Simulation summary

formula	space group	system	theory	remark	substitutional energy [eV]
LiHg2AlSe4	I-4, tetragonal	Zn substitutional on Hg (Zn_Hg) (site 1 of 2), 1 in 10	WC	doubtful: it includes the strain energy of another functional's geometry	-0.65
Eu2MgSi2O7	P-42_1m, tetragonal	La substitutional on Eu (La_Eu), 1 in 8	DFT (r2SCAN)	-	1.16
InGa2AlP4	I-4	Si substituting for P, 1 in 16	hybrid DFT (HSE06)	doubtful	2.35
MgLa2SiO6	R-3	Ga substituting for Mg, 1 in 7	PET-OMat-S (machine-learned potential)	-	2.92
Ir3Si2	P-3m1, trigonal	Mn substitutional on Ir (Mn_Ir) (11-fold site), 1 in 18	BEEF-vdW	-	0.91
TiSnS3Se	Imm2, orthorhombic	Sb substitutional on Se (Sb_Se), 1 in 6	hybrid DFT (HSE06)	-	1.40
Sc4CuTe	P21/m	I substituting for Te, 1 in 4	DFT (PBEsol)	-	1.03
CuGa4Al	I4/mcm, tetragonal	Sn substitutional on Al (Sn_Al), 1 in 4	BEEF-vdW	doubtful: it includes the strain energy of another functional's geometry	0.65
SnGe8Si3	P3m1	P substituting for Ge (site 1 of 8), 1 in 32	DFT (PBEsol)	-	0.31
L12 TaCo3	Pm-3m, cubic	Nb substitutional on Co (Nb_Co), 1 in 24	MACE-MPA-0 (machine-learned potential)	-	1.34
Ti5ZnAl2	C2/m, monoclinic	Sn substitutional on Al (Sn_Al), 1 in 8	DFT-LDA	doubtful: it includes the strain energy of another functional's geometry	0.30
NaCd4As3	R-3m, rhombohedral	Bi substitutional on Cd (Bi_Cd) (4-fold site), 1 in 16	DFT (PBEsol)	-	1.06
CaNiN	P42/mmc	C substituting for N, 1 in 8	hybrid DFT (HSE06)	-	1.74
Pd2Au3Cu	C2/m, monoclinic	Co substitutional on Pd (Co_Pd) (site 1 of 3), 1 in 12	DFT (PBEsol)	doubtful	0.99
HfRh4Ga3	P4/mmm, tetragonal	Si substitutional on Ga (Si_Ga) (site 2 of 3), 1 in 12	PET-OMat-S (machine-learned potential)	-	0.19
PtAgCu8Al2	P1, triclinic	In substitutional on Ag (In_Ag), 1 in 4	DFT (PBEsol)	-	0.05